Simulation summary

Task: estimate the HSE06+SOC result for negative charge carriers (e⁻) in stannite copper zinc silicon selenide.
Answer: thermoelectric power (TEP) at 600 K with doping of 1e+18 per cubic centimetre -348 uV/K, thermoelectric power (TEP) at 600 K with doping of 1e+19 per cubic centimetre -168 uV/K and thermoelectric power (TEP) at 600 K with doping of 1e+20 per cubic centimetre -87 uV/K

Task: estimate the HSE06+SOC result for negative charge carriers (e⁻) in tetradymite-type Sb2Te2Se.
Answer: thermoelectric power (TEP) at 600 K with doping of 1e+18 per cubic centimetre -117 uV/K, thermoelectric power (TEP) at 600 K with doping of 1e+19 per cubic centimetre -164 uV/K and thermoelectric power (TEP) at 600 K with doping of 1e+20 per cubic centimetre -95 uV/K

Task: estimate the r²SCAN+SOC result for negative charge carriers (e⁻) in BiBO3 (bismuth orthoborate) (No. 14).
Answer: thermoelectric power (TEP) at 600 K with doping of 1e+18 per cubic centimetre -795 uV/K, thermoelectric power (TEP) at 600 K with doping of 1e+19 per cubic centimetre -596 uV/K, thermoelectric power (TEP) at 600 K with doping of 1e+20 per cubic centimetre -398 uV/K and thermoelectric power (TEP) at 600 K with doping of 1e+21 per cubic centimetre -201 uV/K

Q: What does HSE06+SOC give for holes in Ba2HfTiO6 (No. 99)?
A: The thermoelectric power (TEP) at 600 K with doping of 1e+18 per cubic centimetre is 718 uV/K, the thermoelectric power (TEP) at 600 K with doping of 1e+19 per cubic centimetre is 520 uV/K, the thermoelectric power (TEP) at 600 K with doping of 1e+20 per cubic centimetre is 323 uV/K and the thermoelectric power (TEP) at 600 K with doping of 1e+21 per cubic centimetre is 140 uV/K.

Task: estimate the r²SCAN+SOC result for negative charge carriers (e⁻) in Zn2SiSe4 (No. 121).
Answer: thermoelectric power (TEP) at 600 K with doping of 1e+18 per cubic centimetre -401 uV/K, thermoelectric power (TEP) at 600 K with doping of 1e+19 per cubic centimetre -212 uV/K and thermoelectric power (TEP) at 600 K with doping of 1e+20 per cubic centimetre -80 uV/K

Q: What does r²SCAN+SOC give for holes in Ga3O3(PO4) (No. 160)?
A: The thermoelectric power (TEP) at 600 K with doping of 1e+18 per cubic centimetre is 837 uV/K, the thermoelectric power (TEP) at 600 K with doping of 1e+19 per cubic centimetre is 638 uV/K, the thermoelectric power (TEP) at 600 K with doping of 1e+20 per cubic centimetre is 440 uV/K and the thermoelectric power (TEP) at 600 K with doping of 1e+21 per cubic centimetre is 244 uV/K.

Q: What does HSE06+SOC give for negative charge carriers (e⁻) in SrSn2O3 (No. 54)?
A: The thermoelectric power (TEP) at 600 K with doping of 1e+18 per cubic centimetre is -652 uV/K, the thermoelectric power (TEP) at 600 K with doping of 1e+19 per cubic centimetre is -454 uV/K, the thermoelectric power (TEP) at 600 K with doping of 1e+20 per cubic centimetre is -259 uV/K and the thermoelectric power (TEP) at 600 K with doping of 1e+21 per cubic centimetre is -86 uV/K.

Task: estimate the r²SCAN+SOC result for holes in Ba2Ta2O7 (No. 12).
Answer: thermoelectric power (TEP) at 600 K with doping of 1e+18 per cubic centimetre 787 uV/K, thermoelectric power (TEP) at 600 K with doping of 1e+19 per cubic centimetre 589 uV/K, thermoelectric power (TEP) at 600 K with doping of 1e+20 per cubic centimetre 391 uV/K and thermoelectric power (TEP) at 600 K with doping of 1e+21 per cubic centimetre 198 uV/K

Task: estimate the r²SCAN+SOC result for negative charge carriers (e⁻) in CdZnTeSe (No. 24).
Answer: thermoelectric power (TEP) at 600 K with doping of 1e+18 per cubic centimetre -303 uV/K, thermoelectric power (TEP) at 600 K with doping of 1e+19 per cubic centimetre -132 uV/K and thermoelectric power (TEP) at 600 K with doping of 1e+20 per cubic centimetre -44 uV/K

Task: estimate the HSE06+SOC result for negative charge carriers (e⁻) in ordered Hg0.5Zn0.5Se (No. 33).
Answer: thermoelectric power (TEP) at 600 K with doping of 1e+18 per cubic centimetre -272 uV/K and thermoelectric power (TEP) at 600 K with doping of 1e+19 per cubic centimetre -112 uV/K

Task: estimate the HSE06+SOC result for holes in Mg3Ta6O11 (No. 164).
Answer: thermoelectric power (TEP) at 600 K with doping of 1e+18 per cubic centimetre 655 uV/K, thermoelectric power (TEP) at 600 K with doping of 1e+19 per cubic centimetre 457 uV/K, thermoelectric power (TEP) at 600 K with doping of 1e+20 per cubic centimetre 264 uV/K and thermoelectric power (TEP) at 600 K with doping of 1e+21 per cubic centimetre 102 uV/K

Q: What does HSE06+SOC give for holes in La2ZnO4 (Pnma)?
A: The thermoelectric power (TEP) at 600 K with doping of 1e+18 per cubic centimetre is 776 uV/K, the thermoelectric power (TEP) at 600 K with doping of 1e+19 per cubic centimetre is 577 uV/K, the thermoelectric power (TEP) at 600 K with doping of 1e+20 per cubic centimetre is 380 uV/K and the thermoelectric power (TEP) at 600 K with doping of 1e+21 per cubic centimetre is 189 uV/K.